Crystal  System  Functional  Remark  Result
amorphous In-Ga-Zn-O (In:Ga:Zn = 3:2:1)  Ga atom (with a share of the trapped electrons; neighbours O at 1.92, 1.94 and 1.96 Å; nearest metal In at 2.70 Å; 2.84 Å from the defect) at an O vacancy holding one H (charge -1; as H on metal; the missing O was bonded to 1 In and 2 Ga; nearest metals Ga at 1.8 Å, In at 2.4 Å, Ga at 2.8 Å, In at 3.4 Å and Ga at 3.5 Å)  LAK on r2SCAN geometries  such values missed their lab check; a learned potential made the glass; it may ionize in a larger cell; metals trap two of the electrons, and in HSE06 such forms are almost never as stable as charge +1  ⁷¹Ga quadrupole coupling constant (C_Q) -19.3 MHz; η (EFG) 0.86
amorphous Ga-Zn oxide (Ga:Zn = 5:1)  Ga atom (bonded to 4 O at 1.83 to 1.84 Å), defect-free, quenched sample 6  LAK on r2SCAN geometries  such values missed their lab check; a learned potential made the glass  ⁷¹Ga quadrupole coupling constant (C_Q) 11.9 MHz
amorphous In-Ga-Zn-O (In:Ga:Zn = 2:3:1)  Ga atom (bonded to 5 O at 1.85 to 2.33 Å), melt-quench model no. 4, without defects  LAK on r2SCAN geometries  such values missed their lab check; a learned potential made the glass; the sign means little, as η is near 1  ⁷¹Ga quadrupole coupling constant (C_Q) -15.8 MHz
amorphous Ga-Zn oxide (Ga:Zn = 2:1)  Ga atom (bonded to 4 O at 1.82 to 1.91 Å), defect-free, quenched sample 7  r2SCAN with semicore states  such values missed their lab check; a learned potential made the glass  ⁷¹Ga quadrupole coupling constant (C_Q) 21.8 MHz
non-crystalline Ga2O3  Ga atom (bonded to 4 O at 1.79 to 1.87 Å), melt-quench model no. 5, without defects  LAK on r2SCAN geometries  such values missed their lab check; a learned potential made the glass; the sign means little, as η is near 1  ⁷¹Ga quadrupole coupling constant (C_Q) -15.4 MHz
amorphous In-Ga mixed oxide with a molar In-to-Ga ratio of 1:5  Ga atom (bonded to 4 O; 2.55 Å from the defect) at interstitial H (charge +1; as a hydroxyl; nearest metals Ga at 2.4 Å, Ga at 2.5 Å, Ga at 2.6 Å, In at 2.8 Å and Ga at 2.8 Å)  HSE06 on r2SCAN geometries  such values missed their lab check; a learned potential made the glass  ⁷¹Ga quadrupole coupling constant (C_Q) 17.2 MHz
amorphous In-Ga-Zn-O (In:Ga:Zn = 1:2:1)  Ga atom (bonded to 4 O at 1.83 to 1.90 Å), melt-quench model no. 8, without defects  r2SCAN with semicore states  such values missed their lab check; a learned potential made the glass; the sign means little, as η is near 1  ⁷¹Ga quadrupole coupling constant (C_Q) -20.6 MHz
amorphous In-Ga-Zn-O (In:Ga:Zn = 1:3:2)  Ga atom (bonded to 4 O; 2.60 Å from the defect) at an O vacancy (charge +2; the missing O was bonded to 2 Ga and 1 Zn; nearest metals Ga at 1.9 Å, Zn at 2.6 Å, Ga at 2.6 Å, Ga at 3.3 Å and Zn at 3.4 Å)  LAK on r2SCAN geometries  such values missed their lab check; a learned potential made the glass  ⁷¹Ga quadrupole coupling constant (C_Q) 37.5 MHz
amorphous In-Ga mixed oxide with a molar In-to-Ga ratio of 1:2  Ga atom (bonded to 4 O; 3.13 Å from the defect) at an O vacancy (charge +2; the missing O was bonded to 3 Ga; nearest metals Ga at 1.9 Å, Ga at 2.2 Å, Ga at 2.6 Å, In at 2.8 Å and Ga at 3.1 Å)  r²SCAN  such values missed their lab check; a learned potential made the glass; includes a lasting rearrangement of the glass  ⁷¹Ga quadrupole coupling constant (C_Q) 25.0 MHz; η (EFG) 0.71
amorphous In-Ga-Zn-O (In:Ga:Zn = 10:1:1)  Ga atom (bonded to 5 O; 2.38 Å from the defect) at interstitial H (charge +1; as a hydroxyl; nearest metals Ga at 2.4 Å, In at 2.6 Å, In at 2.8 Å, In at 2.9 Å and Zn at 3.2 Å)  r²SCAN  such values missed their lab check; a learned potential made the glass; includes a lasting rearrangement of the glass  ⁷¹Ga quadrupole coupling constant (C_Q) 13.3 MHz; η (EFG) 0.88
amorphous In-Ga-Zn oxide (In:Ga:Zn = 1:4:1)  Ga atom (bonded to 4 O; 3.72 Å from the defect) at an O vacancy holding one H (charge +1; as H on metal; the missing O was bonded to 1 In, 1 Ga and 1 Zn; nearest metals Ga at 1.9 Å, In at 2.2 Å, Zn at 2.2 Å, Ga at 3.4 Å and Ga at 3.6 Å)  r²SCAN  such values missed their lab check; a learned potential made the glass  ⁷¹Ga quadrupole coupling constant (C_Q) 12.3 MHz; η (EFG) 0.65
amorphous In-Ga-Zn-O (In:Ga:Zn = 3:1:1)  Ga atom (bonded to 5 O at 1.88 to 2.06 Å), melt-quench model no. 5, without defects  r2SCAN with semicore states  such values missed their lab check; a learned potential made the glass  ⁷¹Ga quadrupole coupling constant (C_Q) -14.2 MHz
amorphous Ga-Zn mixed oxide with a molar Ga-to-Zn ratio of 1:1  Ga atom (bonded to 4 O at 1.81 to 1.88 Å) (the lower in coupling of 2 such), melt-quench model no. 5, without defects  r2SCAN with semicore states  such values missed their lab check; a learned potential made the glass  ⁷¹Ga quadrupole coupling constant (C_Q) -10.3 MHz
a-InGaZnO4 at a low density of 4.75 g/cm³  Ga atom (bonded to 4 O; 3.23 Å from the defect) at an O vacancy holding one H (charge -1; as H on metal; the missing O was bonded to 2 In, 1 Ga and 1 Zn; nearest metals In at 1.7 Å, Ga at 2.0 Å, In at 2.4 Å, Zn at 2.7 Å and Zn at 3.4 Å)  LAK on r2SCAN geometries  such values missed their lab check; a learned potential made the glass; it may ionize in a larger cell; metals trap two of the electrons, and in HSE06 such forms are almost never as stable as charge +1  ⁷¹Ga quadrupole coupling constant (C_Q) -19.2 MHz
amorphous Ga-Zn mixed oxide with a molar Ga-to-Zn ratio of 1:2  Ga atom (bonded to 4 O; 2.62 Å from the defect) at interstitial H (charge +1; as a hydroxyl; nearest metals Ga at 2.3 Å, Zn at 2.4 Å, Ga at 2.4 Å, Ga at 2.6 Å and Zn at 2.7 Å)  LAK on r2SCAN geometries  such values missed their lab check; a learned potential made the glass  ⁷¹Ga quadrupole coupling constant (C_Q) 18.1 MHz
amorphous In-Ga oxide (In:Ga = 2:1)  Ga atom (bonded to 4 O at 1.77 to 1.89 Å), defect-free, quenched sample 4  r2SCAN with semicore states  such values missed their lab check; a learned potential made the glass  ⁷¹Ga quadrupole coupling constant (C_Q) 25.9 MHz
amorphous In-Ga mixed oxide with a molar In-to-Ga ratio of 1:1  Ga atom (bonded to 6 O; to 5 O without the defect; 2.32 Å from the defect) at interstitial H (charge -1; as a hydroxyl; nearest metals Ga at 2.3 Å, In at 2.6 Å, In at 2.7 Å, Ga at 2.7 Å and Ga at 2.7 Å)  HSE06 on r2SCAN geometries  such values missed their lab check; a learned potential made the glass; metals trap two of the electrons, and in HSE06 such forms are almost never as stable as charge +1; includes a lasting rearrangement of the glass; the sign means little, as η is near 1  ⁷¹Ga quadrupole coupling constant (C_Q) 12.9 MHz
amorphous In-Ga-Zn-O (In:Ga:Zn = 1:3:6)  Ga atom (bonded to 4 O at 1.82 to 1.90 Å), melt-quench model no. 7, without defects  r2SCAN with semicore states  such values missed their lab check; a learned potential made the glass  ⁷¹Ga quadrupole coupling constant (C_Q) 19.9 MHz